Simulation summary

Calculations on adsorbed Sn cluster of size n = 2 on Rh(111) (lowest form found, unreacted with the surface) with r²SCAN+rVV10 (remark: this method missed its lab check; the slab's magnetism may be an artefact) yield a −E_form per atom of the adsorbed cluster, relative to isolated adatoms (positive = stable) of 0.05 eV, an E_(N−1) + E1 − EN (adsorbed clusters and isolated adatom) of 0.11 eV and a mean adsorption energy per atom relative to free atoms (positive = exothermic) of 4.98 eV. With RPBE//rev-vdW-DF2, we obtain for Si₂H₆(ad) on an Ir(211) slab preloaded with 1.6 acac ligands per nm² (1.82 nm² cell, acac: acetylacetonate) (remark: the same calculation in rev-vdW-DF2 missed its lab check on clean surfaces; it may split as it lands; the layer has a lower arrangement that the search missed) an energy of adsorption (negative = exothermic) of 0.30 eV. With rev-vdW-DF2, we obtain for the conversion of adsorbed Al(CH₃)₃Cl and adsorbed NiCl into adsorbed Al(CH₃)₂Cl and adsorbed Ni(CH₃)Cl on Al-terminated Ni₂Al₃(101̄1) (remark: this method puts whole depositions too far uphill) an energy of reaction with all species adsorbed separately of -0.47 eV. Calculations on an In atom (with a share of the trapped electrons; neighbours O at 2.11, 2.14, 2.20 and 2.38 Å; nearest metal Ga at 2.75 Å; 5.27 Å from the defect) at interstitial H (charge -1; as a hydroxyl; nearest metals Zn at 2.4 Å, Zn at 2.4 Å, Zn at 2.4 Å, Ga at 2.6 Å and In at 2.7 Å) in amorphous In-Ga-Zn oxide (In:Ga:Zn = 5:1:6) with HSE06 on r²SCAN geometries (remark: such values missed their lab check, which had only other elements; a learned potential made the glass; it may ionize in a larger cell; metals trap two of the electrons, and in HSE06 such forms are almost never as stable as charge +1; includes a lasting rearrangement of the glass) yield a C_Q (e²qQ/h) of ¹¹⁵In of 88 MHz and an electric field gradient asymmetry parameter of 0.50. With HSE06, we obtain for P on N's site next to P on N's site in wurtzite GaN [P63mc] (charge +1, spin 1/2, about Cs symmetry, nucleus: P with 4 Ga at 2.23 to 2.29 Å, part of the defect and with the most spin, mean of 2 alike) (remark: this charge is never the stable one; the isotropic part lacks core polarization) a ³¹P Fermi contact hyperfine constant of 153 MHz and an axial hyperfine parameter b of phosphorus-31 (with A∥ = a + 2b) of 120 MHz. Calculations on a surface Zr atom (bonded to 6 O, and to Cl of the adsorbate; 1.6 Å below the adsorbate-free surface's top heavy atom; one of 2 alike) beside intact adsorbed Cl2 on hydroxylated monoclinic ZrO₂ (1̄11) facet with 4.5 μ-OH groups per nm² (coverage 0.75 per nm²) with PBEsol ΔSCF on r²SCAN+rVV10 geometries (remark: its lab check passed, but had no case like this; at best metastable, as a reacted form is lower; a bond of the surface opens; less sure for a transition metal in a compound) yield a Zr 3d5/2 binding energy shift relative to the substrate peak of -0.21 eV. With r²SCAN on HSE06 geometries, we obtain for Mn on Al's site in wurtzite AlN [P63mc] (charge -1, spin 5/2, about C3v symmetry, nucleus: Mn with 4 N at 2.06 to 2.08 Å, part of the defect and with the most spin) (remark: not checked against measurements) a manganese-55 quadrupolar coupling constant of 6.29 MHz. With HISS, we obtain for F on O's site next to a vacancy of Zn in wurtzite ZnO [P63mc] (net spin 2 μB at charge +1 and 1 μB at charge 0) (remark: such barriers missed their lab check, and real ones can be far lower) a Marcus barrier for conduction-band electron capture by the +1 charge state of 0.60 eV, a classical hole capture barrier at charge 0 from the configuration coordinate diagram of 0.00 eV and a Marcus barrier for valence-band hole capture by the 0 charge state of 0.00 eV. Calculations on an O atom (neighbours In at 2.13 Å (which has 4 O), In at 2.21 Å (5 O), In at 2.38 Å (6 O), In at 2.40 Å (5 O); 2.5 Å from the defect) at an O vacancy (charge +2; the missing O was bonded to 4 In; nearest metals In at 2.3 Å, In at 2.5 Å, In at 2.5 Å, In at 3.1 Å and In at 3.6 Å) in amorphous In-Ga-Zn oxide (In:Ga:Zn = 10:1:1) (1 eV broadening, energy scale calibrated to ZnO's measured peak) with r²SCAN with a full core hole (remark: not checked against measurements; a learned potential made the glass) yield a peak absorption cross section at the oxygen K edge (1st peak out of 3) of 1.06 Mb, an O K-edge XAS intensity at the top of peak 2 of 3 (as a cross section) of 0.87 Mb and an absolute height of the 3rd of 3 oxygen K-edge absorption peaks of 0.76 Mb. Calculations on an O atom (bonded to 4 In; 3.67 Å from the defect) at an O vacancy (charge 0; the missing O was bonded to 1 In and 2 Zn; nearest metals Zn at 1.7 Å, In at 1.8 Å, Zn at 2.4 Å, In at 3.5 Å and In at 3.5 Å) in amorphous indium-zinc oxide (2:1 In:Zn) with r2SCAN (remark: such values missed their lab check; a learned potential made the glass; includes a lasting rearrangement of the glass) yield a ¹⁷O C_Q of -2.45 MHz and an electric field gradient asymmetry parameter of 0.67. Calculations on a Cl atom (in Cl3Si; bonded to Si, and to Ru of the surface; one of 4 alike) of the adsorbed product of the step Si2Cl6 → SiCl3* + SiCl3* (SiCl3 = trichlorosilyl) on Ru(0001), with a quarter layer of O in hcp hollows (2×2) (coverage 0.99 per nm²) with r²SCAN ΔSCF on r²SCAN+rVV10 geometries (remark: not checked against measurements; the product may have lower forms) yield a Cl 2p3/2 BE shift (after adding the work function of the surface without adsorbates, reference: Cl attached to Si in Si₂Cl₆ vapor) of -1.82 eV, a Cl 2p3/2 BE shift, initial-state part (adsorbate-free surface WF added, reference: Cl bonded to Si in gas-phase Si₂Cl₆) of 0.76 eV and a Cl 2p3/2 BE shift due to final-state effects, referenced to Cl bound to Si in Si₂Cl₆ vapor (WF of the adsorbate-free surface added to the BE) of -2.58 eV. With r²SCAN on r²SCAN+rVV10 geometries, we obtain for a Ti atom (bonded to 4 O, and to O of the surface) of intact adsorbed Ti(OiPr)4 on Al₂O₃ (amorphous, 7.2 surface OH per nm²) (coverage 0.45 per nm²) (remark: one small patch, and a learned potential made the glass; the surface is metastable, as it has a lower form; a bond of the surface opens; less sure, as electrons probably drifted into a level that the hole pulls down) an atoms-in-molecules (AIM) charge on Ti with the core vacancy present and its charge counted of 2.04 e and a Bader electrons gained by the adsorbate upon core-hole creation (overestimates the charge transfer) of 0.26. Calculations on the surface step SiH₃SiH₂(ads) → SiH₃(ads) + SiH₂(ads) on RuSi(110) (CsCl type, Ru/Si termination) with 8.2 preadsorbed Si per nm² (0.97 nm² cell) with r²SCAN+rVV10//rev-vdW-DF2 (remark: not checked against measurements; the surface itself rearranges; an adsorbed state may be short-lived; a pose with a barely broken bond is lower) yield an energy of reaction with all species adsorbed separately of -1.00 eV. With HISS, we obtain for niobium replacing magnesium in rock-salt magnesium monoxide (net spin 0 μB at charge +3 and 1 μB at charge +2) (remark: such values missed their lab check) a photon energy of vertical emission on electron capture at charge +3, if radiative of 3.40 eV, a vertical photoionisation energy for electron release from charge state +2 of 6.10 eV, a vertical PL energy, valence band hole captured by the defect at q = +2 of 1.71 eV and an optical ionization energy (vertical) for hole detrapping from charge +3 of 4.41 eV. Calculations on Fe on In's site in bixbyite In2O3 [Ia-3] (S6-symmetric In site, charge +1, 4 unpaired electrons, no free-carrier scattering) with r²SCAN + T-matrix and Boltzmann transport (remark: this method missed its lab check on dopants that give free carriers; the defect's scattering is probably a little low; leaves out scattering by the defect's spin or reorientation; the change in the bonds probably reaches beyond the atoms calculated) yield a lattice heat conductivity for 1 × 10¹⁷ defects per cubic centimetre at room temperature of 13.4 W m⁻¹ K⁻¹, a lattice thermal conductivity (LTC) with 1 × 10^18 defects/cm^3 at room temperature of 13.4 W m⁻¹ K⁻¹, a lattice thermal conductivity κl (300 K, 1e19 defects/cm³) of 13.3 W m⁻¹ K⁻¹, a kph (300 K, defect conc. 1e20 cm⁻³) of 12.1 W m⁻¹ K⁻¹ and a lattice part of the thermal conductivity at room temperature with 1 × 10²¹ defects per cm³ of 8.13 W m⁻¹ K⁻¹. With harmonic transition-state theory on optB88-vdW//rev-vdW-DF2, we obtain for the reaction RuH(PF3)4* → RuH(PF3)3* + PF3* on Al/Ru-terminated RuAl(110) (remark: the same calculation in rev-vdW-DF2 missed its lab check on barriers; a lower path, on which other bonds change too, may exist) a lg(k_fwd/s⁻¹) at 200 °C of 10.1, a lg(k_fwd/s⁻¹) at 300 °C of 10.7, a lg(k_fwd/s⁻¹) at 400 °C of 11.2 and a common logarithm of the rate constant of the back reaction in s⁻¹ per site, at 300 °C and unit coverages of -0.4. With PW6B95-D3(BJ)//ωB97X-D3(BJ), we obtain for the reactant complex of the gas-phase ligand exchange Rh(C2H4)2(acac) + AlCl3 → Rh(C2H4)2Cl + Al(acac)Cl2 (singlet; acac: acetylacetonate) (remark: not checked against measurements) an enthalpy at 298 K with respect to the infinitely separated reactants of -137.0 kJ/mol. Calculations on potassium replacing beryllium in wurtzite beryllium monoxide with HSE06 (remark: not checked against measurements) yield an emission linewidth at room temperature for electron capture by the 0 charge state of 0.92 eV. With r2SCAN, we obtain for H_i defect in amorphous In-Sb oxide, cation ratio In:Sb = 5:1 (12 sampled sites that can trap electrons, Fermi level at the conduction band minimum) (remark: a learned potential made the glass; not checked against measurements) a proportion of sites with a stable charge of +1 of 100 %. With r2SCAN, we obtain for a Ga atom (bonded to 4 O; to 5 O without the defect; 1.90 Å from the defect) at an O vacancy (charge 0; the missing O was bonded to 2 Ga and 2 Zn; nearest metals Ga at 1.5 Å, Zn at 1.5 Å, Ga at 1.9 Å, Zn at 2.9 Å and Ga at 3.5 Å) in amorphous gallium-zinc oxide (1:2 Ga:Zn) (remark: not checked against measurements; a learned potential made the glass; with the core hole its sign may differ) an initial-state Ga 1s core-level shift (CLS) from the mean Ga binding energy in the defect-free film of 0.37 eV and a Ga 1s BE shift (initial state only, same atom, defective minus pristine) of 0.17 eV. With PBEsol on HSE06 geometries, we obtain for an O dangling bond (backed by one Si) with added CH3 (charge 0; 4.8 Å into the amorphous SiO2 from the interface; nearest its centre are C at 0.1 Å, H at 1.1 Å and H at 1.1 Å) in a stack of SiO₂/Si(001) interface (remark: atoms' shifts narrowly missed their lab check; one small model of the interface) a defect-induced O 1s BE shift in the initial-state approximation (one atom, 3.8 Å from the defect center) of 0.11 eV, a defect-induced O 1s XPS binding energy shift in the initial-state approximation, averaged over 2 atoms located 3.9 Å from the center of the defect of 0.07 eV, a defect-induced Si 2p XPS binding energy shift in the initial-state approximation, averaged over 2 atoms located 4.1 Å from the center of the defect of 0.10 eV, a defect-induced O 1s BE shift in the initial-state approximation (one atom, 4.1 Å from the defect center) of -0.38 eV and a defect-induced Si 2p BE shift in the initial-state approximation (one atom, 4.3 Å from the defect center) of -0.13 eV. With r2SCAN, we obtain for As substituting for Si at the (114)[1-10] symmetric tilt grain boundary in C11b MoSi2 (substituting on the most compressed Si site, one solute atom per 0.81 nm²) (remark: not checked against measurements) a bulk-to-segregation-site energy difference for the solute, substitutional in bulk MoSi₂ as reference (negative = exothermic segregation) of 0.15 eV. With ωB97M-V//ωB97X-D3(BJ), we obtain for the protolytic cleavage of a ligand from AlF₃ by (CH₃)₃CNH₂ yielding Al((CH₃)₃CNH)F₂ and HF in the gas phase a molar reaction enthalpy ΔrH at T = 298 K of 75.7 kJ/mol, a free enthalpy of reaction ΔrG at 100 °C and 1 bar of 83.1 kJ/mol, a free enthalpy of reaction ΔrG at 200 °C and 1 bar of 85.6 kJ/mol, a free enthalpy of reaction ΔrG at 300 °C and 1 bar of 88.0 kJ/mol and a free enthalpy of reaction ΔrG at 400 °C and 1 bar of 90.4 kJ/mol. Calculations on a 3-atom Nb cluster on bare WC(0001), ending in W (lowest form found, unreacted with the surface) with r²SCAN+rVV10 (remark: this method missed its lab check) yield a −E_form per atom of the adsorbed cluster, relative to isolated adatoms (positive = stable) of 0.31 eV, an E_(N−1) + E1 − EN (adsorbed clusters and isolated adatom) of 0.54 eV, a formation energy per atom relative to the bulk metal of 0.66 eV and a mean adsorption energy per atom relative to free atoms (positive = exothermic) of 6.10 eV.